DFT results

Al$_5$RhTi in P4/mmm, no. 123, Ir at the Rh position, substitution level 1/4 / r2SCAN+SOC / density of states N(E) averaged over approximately E$_F$ ± 0.4 eV: 0.369 states/eV per atom
A15 PdV$_3$, Fe at the Pd position, 25% Fe doping / MS-PBEl / density of states N(E) averaged over approximately E$_F$ ± 0.4 eV: 1.062 states/eV per atom
WH in P-3m1, Mo substituting for W, 1 in 18 / MS0 / density of states N(E) averaged over approximately E$_F$ ± 0.4 eV: 0.363 states/eV per atom
Nb$_5$AsTe$_2$ in Cm, no. 8, near pair / PBEsol / density of states N(E) averaged over approximately E$_F$ ± 0.4 eV: 0.725 states/eV per atom / energy of the pair relative to the two isolated defects: 0.055 eV
HfTa5W6 in Immm / GAM / density of states N(E) averaged over approximately E$_F$ ± 0.4 eV: 0.902 states/eV per atom
WScMg$_2$O$_6$ in R3, no. 146 / r2SCAN+D3(BJ)-ATM+SOC / density of states N(E) averaged over approximately E$_F$ ± 0.4 eV: 0.480 states/eV per atom
CuRuTa in I4mm, no. 107 / optPBE-vdW / density of states N(E) averaged over approximately E$_F$ ± 0.4 eV: 0.619 states/eV per atom
Pd$_2$Pt$_6$Ca$_2$P in Cm, no. 8, Ag at the Pt position (8-fold site), substitution level 1/18 / HSE12s / density of states N(E) averaged over approximately E$_F$ ± 0.4 eV: 0.350 states/eV per atom
Al$_2$In$_4$N$_5$As in Cm, no. 8, neutral As on the In site (site 3 of 4), 36 atoms per supercell / PBEsol / density of states N(E) averaged over approximately E$_F$ ± 0.4 eV: 0.109 states/eV per atom
AuPdZr$_4$ in P4/mmm, no. 123 / HISS / density of states N(E) averaged over approximately E$_F$ ± 0.4 eV: 0.462 states/eV per atom
SnSi$_6$C in P3m1, no. 156 / PBEsol (remark: doubtful: the k-mesh, or the interpolation on it, may be too coarse) / density of states N(E) averaged over approximately E$_F$ ± 0.4 eV: 0.172 states/eV per atom
Ta$_9$AsTe$_{17}$ in Cm, no. 8 / rVV10 / density of states N(E) averaged over approximately E$_F$ ± 0.4 eV: 0.428 states/eV per atom
SrRh2O6 in P-31m / r2SCAN / density of states N(E) averaged over approximately E$_F$ ± 0.4 eV: 0.416 states/eV per atom / spin polarization near E$_F$: -58.29 % / largest on-site spin moment: 0.919 Bohr magnetons
Nb2W5Mo5 in C2/m, neutral Nb vacancy, 36-atom cell / PBEsol / density of states N(E) averaged over approximately E$_F$ ± 0.4 eV: 0.561 states/eV per atom
ZnAuLaAs$_2$ in P3m1, no. 156, Cd at the Zn position, substitution level 1/9 / HSE06 / density of states N(E) averaged over approximately E$_F$ ± 0.4 eV: 0.033 states/eV per atom
Pt$_{12}$Si$_3$Ge in P$\bar{4}$2m, no. 111 / MS-B86bl / density of states N(E) averaged over approximately E$_F$ ± 0.4 eV: 0.400 states/eV per atom
Al$_5$Ga$_4$Zn in P$\bar{1}$, no. 2, Ge at the Ga position (site 2 of 2), substitution level 1/20 / PBEsol / density of states N(E) averaged over approximately E$_F$ ± 0.4 eV: 0.368 states/eV per atom
Al$_2$Pd in Fm$\bar{3}$m, no. 225, Ti at the Al position, substitution level 1/32 / LDA (remark: doubtful) / density of states N(E) averaged over approximately E$_F$ ± 0.4 eV: 0.396 states/eV per atom
MnTaGe in P$\bar{6}$2m, no. 189 / HSE06 / density of states N(E) averaged over approximately E$_F$ ± 0.4 eV: 0.351 states/eV per atom / spin polarization near E$_F$: 26.11 % / largest on-site spin moment: 3.529 Bohr magnetons
AlCu$_2$Ti in Fm$\bar{3}$m, no. 225 / WC / density of states N(E) averaged over approximately E$_F$ ± 0.4 eV: 0.450 states/eV per atom
Mo$_2$VTiN$_4$ in P3m1, no. 156, Mn at the vanadium position, substitution level 1/4 / r2SCAN (remark: doubtful: the cells may differ in a second way, such as a distortion that only some of them made, so their differences needn't come from the stated change) / density of states N(E) averaged over approximately E$_F$ ± 0.4 eV: 0.449 states/eV per atom
Al$_3$PdZr$_3$Ge$_2$ in P31m, no. 157 / TM / density of states N(E) averaged over approximately E$_F$ ± 0.4 eV: 0.641 states/eV per atom
In$_6$ZnY in P4/mmm, no. 123, Al at the In position (site 1 of 2), substitution level 1/24 / PBEsol / density of states N(E) averaged over approximately E$_F$ ± 0.4 eV: 0.480 states/eV per atom
Pt$_5$RuTi$_2$ in Pbam, no. 55, neutral Ru on the Pt site (site 3 of 3), 32 atoms per supercell / HSEsol / density of states N(E) averaged over approximately E$_F$ ± 0.4 eV: 0.401 states/eV per atom